With an optimally tuned hybrid (PBE-based), we obtain for ZnBeS2 (space group R3m) a tuned share of exact exchange at short range of 31.8 % and a spread of the Wannier function that it's tuned on of 1.99 Å².

With an optimally tuned hybrid (PBE-based), we obtain for sulvanite Cu3NbSe4 (space group P-43m) a tuned share of exact exchange at short range of 25.7 % and a spread of the Wannier function that it's tuned on of 2.59 Å².

With an optimally tuned hybrid (PBE-based, from HSE06's permittivity), we obtain for CaF6Pt (space group R-3) (permittivity: HSE06) a tuned share of exact exchange at short range of 41.9 % and a spread of the Wannier function that it's tuned on of 2.42 Å².

With an optimally tuned hybrid (PBE-based), we obtain for Br4Cs2Pd (space group P4/mmm) a tuned share of exact exchange at short range of 42.3 % and a spread of the Wannier function that it's tuned on of 2.19 Å².

With an optimally tuned hybrid (PBE-based), we obtain for Mg14O15Zn (space group I4/m) a tuned share of exact exchange at short range of 34.7 % and a spread of the Wannier function that it's tuned on of 0.89 Å².

Calculations on Cl2S2Zr (space group P-1) with an optimally tuned hybrid (PBE-based) yield a tuned share of exact exchange at short range of 27.0 % and a spread of the Wannier function that it's tuned on of 2.20 Å².

Calculations on ZrIrSb (space group F-43m) with an optimally tuned hybrid (PBE-based) yield a tuned share of exact exchange at short range of 16.3 % and a spread of the Wannier function that it's tuned on of 4.72 Å².